DFT results

We ran r²SCAN on YMnRh2 in Fm-3m and found that its mean Bader basin volume V_Bader of Y is 13.1 Å3, its mean Bader basin volume V_Bader of Mn is 12.8 Å3 and its mean Bader basin volume V_Bader of Rh is 20.9 Å3.
We ran r2SCAN+rVV10 on orthorhombic CuInSn2Se5 in Cmc2_1 and found that its mean Bader basin volume V_Bader of Cu is 13.9 Å3, its mean Bader basin volume V_Bader of In is 18.6 Å3, its mean Bader basin volume V_Bader of Sn is 23.4 Å3 and its mean Bader basin volume V_Bader of Se is 30.0 Å3.
We ran r²SCAN on hexagonal Sr5Pb3ZnO12 in P-62m and found that its mean Bader basin volume V_Bader of Sr is 16.4 Å3, its mean Bader basin volume V_Bader of Pb is 14.6 Å3, its mean Bader basin volume V_Bader of Zn is 14.0 Å3 and its mean Bader basin volume V_Bader of O is 14.9 Å3.
When monoclinic Na2CoTeO6 in Cc is calculated with r2SCAN+U, the mean Bader basin volume V_Bader of Na is 8.0 Å3, the mean Bader basin volume V_Bader of Co is 6.7 Å3, the mean Bader basin volume V_Bader of Te is 8.8 Å3 and the mean Bader basin volume V_Bader of O is 14.2 Å3.
When monoclinic C8H7KS2 in P2_1/c is calculated with r2SCAN+rVV10, the mean Bader basin volume V_Bader of K is 21.0 Å3, the mean Bader basin volume V_Bader of C is 10.9 Å3, the mean Bader basin volume V_Bader of H is 6.7 Å3 and the mean Bader basin volume V_Bader of S is 32.8 Å3.
When monoclinic YAg3F7 in Cm is calculated with r²SCAN, the mean Bader basin volume V_Bader of Ag is 18.7 Å3, the mean Bader basin volume V_Bader of Y is 12.2 Å3 and the mean Bader basin volume V_Bader of F is 14.0 Å3.
When triclinic La4CuMn3O12 in P-1 is calculated with r2SCAN+U, the mean Bader basin volume V_Bader of La is 17.4 Å3, the mean Bader basin volume V_Bader of Cu is 8.5 Å3, the mean Bader basin volume V_Bader of Mn is 7.1 Å3 and the mean Bader basin volume V_Bader of O is 11.7 Å3.
We ran r²SCAN on hexagonal Ca3Pt2In3 in P-62m and found that its mean Bader basin volume V_Bader of Ca is 13.8 Å3, its mean Bader basin volume V_Bader of Pt is 31.0 Å3 and its mean Bader basin volume V_Bader of In is 30.5 Å3.
When rhombohedral CaMg3Bi3 in R-3 is calculated with r2SCAN+rVV10, the mean Bader basin volume V_Bader of Ca is 15.4 Å3, the mean Bader basin volume V_Bader of Mg is 8.5 Å3 and the mean Bader basin volume V_Bader of Bi is 58.8 Å3.
When Ti8ON3 in C2/m is calculated with r²SCAN, the mean Bader basin volume V_Bader of Ti is 12.9 Å3, the mean Bader basin volume V_Bader of O is 10.2 Å3 and the mean Bader basin volume V_Bader of N is 11.3 Å3.
We ran r²SCAN on orthorhombic DyPN2 in Pmmn and found that its mean Bader basin volume V_Bader of Dy is 14.2 Å3, its mean Bader basin volume V_Bader of P is 15.2 Å3 and its mean Bader basin volume V_Bader of N is 16.3 Å3.
When monoclinic C18H19BrO2 in P2_1 is calculated with r2SCAN+rVV10, the mean Bader basin volume V_Bader of C is 8.8 Å3, the mean Bader basin volume V_Bader of H is 6.5 Å3, the mean Bader basin volume V_Bader of O is 15.9 Å3 and the mean Bader basin volume V_Bader of Br is 38.8 Å3.